Computed values

SrPd8P2 [C2/m] | r2SCAN meta-GGA | 4d-projected local density of states at the Fermi level per eV per strontium atom: 0.18 | 4d-projected local density of states at the Fermi level per eV per palladium atom: 0.29 | 3p-projected local density of states at the Fermi level per eV per phosphorus atom: 0.40
FeTiIrO6 [P-31c] | r²SCAN+U | 3d-projected local density of states at the Fermi level per eV per iron atom: 0.042 | 3d-projected local density of states at the Fermi level per eV per titanium atom: 0.098 | 5d-projected local density of states at the Fermi level per eV per iridium atom: 1.37 | 2p-projected local density of states at the Fermi level per eV per oxygen atom: 0.20
Tl3U3NpS8 [R-3m] | r²SCAN+rVV10 | 6s-projected local density of states at the Fermi level per eV per thallium atom: 0.00 | 6p-projected local density of states at the Fermi level per eV per thallium atom: 0.025 | 6d-projected local density of states at the Fermi level per eV per uranium atom: 0.12 | 5f-projected local density of states at the Fermi level per eV per uranium atom: 0.78 | 6d-projected local density of states at the Fermi level per eV per neptunium atom: 0.10 | 5f-projected local density of states at the Fermi level per eV per neptunium atom: 0.099
Ca2PdPtGe4 [Amm2] | r2SCAN meta-GGA | 3d-projected local density of states at the Fermi level per eV per calcium atom: 0.21 | 4d-projected local density of states at the Fermi level per eV per palladium atom: 0.18 | 5d-projected local density of states at the Fermi level per eV per platinum atom: 0.18 | 4s-projected local density of states at the Fermi level per eV per germanium atom: 0.059 | 4p-projected local density of states at the Fermi level per eV per germanium atom: 0.29
Ca6Ag2N [P2_1/c] | r2SCAN meta-GGA | 3d-projected local density of states at the Fermi level per eV per calcium atom: 0.39 | 4d-projected local density of states at the Fermi level per eV per silver atom: 0.018 | 2p-projected local density of states at the Fermi level per eV per nitrogen atom: 0.078
TiTaCrCo [F-43m] | r2SCAN meta-GGA | 3d-projected local density of states at the Fermi level per eV per titanium atom: 0.28 | 5d-projected local density of states at the Fermi level per eV per tantalum atom: 0.25 | 3d-projected local density of states at the Fermi level per eV per chromium atom: 0.43 | 3d-projected local density of states at the Fermi level per eV per cobalt atom: 0.20
HoAl3 [R-3m] | r2SCAN meta-GGA | 5d-projected local density of states at the Fermi level per eV per holmium atom: 0.40 | 3p-projected local density of states at the Fermi level per eV per aluminum atom: 0.18
CaY2Sn9 [P4/mmm] | r2SCAN meta-GGA | 3d-projected local density of states at the Fermi level per eV per calcium atom: 0.27 | 4d-projected local density of states at the Fermi level per eV per yttrium atom: 0.60 | 5s-projected local density of states at the Fermi level per eV per tin atom: 0.096 | 5p-projected local density of states at the Fermi level per eV per tin atom: 0.42
La2Rh4ZnGe3 [P-4m2] | r2SCAN meta-GGA | 5d-projected local density of states at the Fermi level per eV per lanthanum atom: 0.88 | 4f-projected local density of states at the Fermi level per eV per lanthanum atom: 0.11 | 4d-projected local density of states at the Fermi level per eV per rhodium atom: 0.53 | 3d-projected local density of states at the Fermi level per eV per zinc atom: 0.018 | 4s-projected local density of states at the Fermi level per eV per germanium atom: 0.042 | 4p-projected local density of states at the Fermi level per eV per germanium atom: 0.56
Sr2Ni2Ga3 [C2/m] | r2SCAN meta-GGA | 4d-projected local density of states at the Fermi level per eV per strontium atom: 0.37 | 3d-projected local density of states at the Fermi level per eV per nickel atom: 0.46 | 4s-projected local density of states at the Fermi level per eV per gallium atom: 0.029 | 4p-projected local density of states at the Fermi level per eV per gallium atom: 0.34
PtCu6Au3 [P21/m] | r2SCAN meta-GGA | 5d-projected local density of states at the Fermi level per eV per platinum atom: 0.38 | 3d-projected local density of states at the Fermi level per eV per copper atom: 0.11 | 5d-projected local density of states at the Fermi level per eV per gold atom: 0.065
WFeRhIr [I-4m2] | r2SCAN meta-GGA | 5d-projected local density of states at the Fermi level per eV per tungsten atom: 0.50 | 3d-projected local density of states at the Fermi level per eV per iron atom: 0.66 | 4d-projected local density of states at the Fermi level per eV per rhodium atom: 0.33 | 5d-projected local density of states at the Fermi level per eV per iridium atom: 0.34